Calculated properties

Calculations on Hf5Ir4Co [P4/mmm, no. 123] with HSE12s (remark: not the ground state) yield a volume of 17.3 Å³ per atom.
Calculations on BaCoO2H [P4/mmm, no. 123] with SCAN+rVV10 yield a volume of 11.7 Å³ per atom.
With MACE-MPA-0 (machine-learned potential), we obtain for ZrTiMoN3 [I4mm] a volume of 10.9 Å³ per atom.
With PET-OMat-S (machine-learned potential), we obtain for Y4Cu2ZnGa [R-3m] a volume of 22.0 Å³ per atom.
With SG4, we obtain for SrGaAlSe4 [P4/nbm] a volume of 25.8 Å³ per atom.
With OFR2, we obtain for Y3Tl [Pm-3m] (-1.5% biaxial strain in the (111) plane) a volume of 27.2 Å³ per atom.
With rev-vdW-DF2, we obtain for W2HfS2Se4 [P3m1, no. 156] a volume of 21.4 Å³ per atom.
With r²SCAN, we obtain for MgCuZn2Se4 [I-42m, no. 121] (-2% uniaxial strain along [100]) a volume of 22.9 Å³ per atom.
Calculations on CaGaPb [P6_3/mmc, no. 194] with rMS-RPBEl yield a volume of 27.4 Å³ per atom.
With TPSS, we obtain for MgZnCu2N [P4/mmm, no. 123] a volume of 13.6 Å³ per atom.
With GGA-PBEsol, we obtain for BaSbO3 [C2/m] a volume of 15.1 Å³ per atom.
With PET-OMAD-S (machine-learned potential), we obtain for Y4Pt3Ga [Pmm2, no. 25] a volume of 21.8 Å³ per atom.